Calculated properties

a free-standing (110) film of 3 cation layers cut from tetragonal (P42/nmc) HfO2, indexed on a 3.6 × 3.6 × 5.2 Å cell, bare; r²SCAN+rVV10 (remark: not checked against measurements; the film left that phase as it relaxed, and what it became depends on the search); effective co-ordination number of cation layer 1, counting inwards from each face and averaging the two: 4.7; effective co-ordination number of cation layer 2, counting inwards from each face and averaging the two: 5.6
a free-standing (101) film of 8 cation layers cut from polar orthorhombic (Pca21) Hf0.5Zr0.5O2, polar axis c, Hf and Zr in alternate planes, with 3 × (O replaced by NH) on each face per 37 Å² cell; r²SCAN+rVV10 (remark: not checked against measurements; it may have no barrier to the lower form; only metastable); effective coordination number (ECN) in cation layer 1, counting from the positively polarised face: 5.0; effective coordination number (ECN) in cation layer 2, counting from the positively polarised face: 6.3; effective coordination number (ECN) in cation layer 3, counting from the positively polarised face: 6.7; effective coordination number (ECN) in cation layer 4, counting from the positively polarised face: 6.7; effective coordination number (ECN) in cation layer 5, counting from the positively polarised face: 6.3; effective coordination number (ECN) in cation layer 6, counting from the positively polarised face: 6.6
polar o-phase (Pca21) ZrO2 (001) film with 4 layers of metal ions and vacuum on both sides, bulk P ∥ c, 2 H2O/face taken up in a 27 Å² cell, P+ and P− faces as cut; r²SCAN+rVV10 (remark: not checked against measurements; the film left that phase as it relaxed, and what it became depends on the search); effective coordination number (ECN) in cation layer 1, counting from the positively polarised face: 6.7; effective coordination number (ECN) in cation layer 2, counting from the positively polarised face: 6.7; effective coordination number (ECN) in cation layer 3, counting from the positively polarised face: 6.6; effective coordination number (ECN) in cation layer 4, counting from the positively polarised face: 6.7